Calculated properties

compound  space group  theory  energy at which direct absorption first reaches 1 per micrometre [eV]  computed absorption onset energy minus bandgap [eV]  energy at which direct absorption first reaches 10 per micrometre [eV]  direct optical absorption coefficient α at λ = 589 nm [per μm]  η_max of an ideal 0.5 μm thick solar cell (direct transitions only) [%]
AgCl4Cu2K  No. 23  r²SCAN+rVV10 shifted to the HSE06 gap  4.31  1.19  4.82  0.00  0.0
ZnMo2O7  P21  r²SCAN shifted to the HSE06 gap  4.91  0.08  5.03  0.00  0.0
K2O2SeTi  No. 15  r²SCAN shifted to the HSE06 gap  3.67  0.36  3.83  0.00  0.7
NaSbBr2F4  P42/m  r²SCAN shifted to the HSE06 gap  4.23  0.39  5.53  0.00  0.0
BaCaNb4O12  P4/mmm  r²SCAN shifted to the HSE06 gap  3.32  0.53  3.74  0.00  3.3
F5FeK2  No. 12  r²SCAN+U shifted to the HSE06 gap  5.42  0.11  6.24  0.00  0.0
BeF6Na4  No. 9  r²SCAN shifted to the HSE06 gap  8.18  0.09  9.26  0.00  0.0
BaWF5  C2/c  r²SCAN+U shifted to the HSE06 gap  4.75  1.69  8.22  0.00  0.0